Simulation summary

With hybrid DFT (HSE06), we obtain for LiFeBr2I2 [No. 5] a volume per atom of 39 Å3/atom.
Calculations on TiNiGe [No. 189] (under biaxial strain of +0.8% in the (10-10) plane) with DFT (r2SCAN) yield a near-Fermi-level density of states (DOS, window half-width ≈ 0.2 eV) of 0.610 states/eV per atom, an elastic strain energy of 1.395 meV/atom and an average in-plane stress (tensile positive) of 2.178 GPa.
With hybrid DFT (HSE06), we obtain for HgZn2Te3 [Cm] (Imm2 order) a ρ_calc of 6.387 g/cm3 and a mean nearest-neighbor separation of 2.687 Å.
With DFT (PBEsol), we obtain for CoNiZnO4 [No. 74] a distance from Ni to its farthest first-shell neighbor of 2.023 Å.
Calculations on thortveitite-type magnesium pyroarsenate (uniaxial strain ∥ [010]: +2%) with DFT (r2SCAN) yield an energy at which optical absorption first reaches 10 per micrometre of 5.438 eV, a reflectivity R(λ = 589 nm) of 7.746 %, a refractive index at a wavelength of 589 nm of 1.771, an extinction coefficient κ (λ = 589 nm) of 0.000, a refractive index at a wavelength of 193 nm of 2.006 and an extinction coefficient κ (λ = 193 nm) of 0.409.
With SOGGA, we obtain for NaPtTl2F6 [I4/mmm] a calculated band gap of 0.0 eV.
Calculations on Ba2LaTaO6 [No. 148] with hybrid DFT (HSE06) (remark: doubtful: the cell's symmetry or starting geometry may have kept it from a lower structure) yield a shortest Ba nearest-neighbour distance of 2.706 Å and a distance from Ba to its farthest first-shell neighbor of 2.706 Å.
Calculations on HgGaSe2 [I4/mcm] (at 4 GPa) with PET-MAD-S 1.6 (machine-learned potential) yield a volume per atom of 22 Å3/atom.